Calculated properties

Calculations on a neutral Rh-on-Pd antisite in RhPd2Cu5 (I4/mmm) (32-atom cell, from the pure elements) with PBEsol yield a defect formation energy of 0.61 eV.
Calculations on a (001)-cut slab of Tl2ZrBr6 (thickness: approx. 12 Å, indexing: ordered cell, substitution: Cl for outermost Br) with HSE06 yield an ionization potential of 7.23 eV.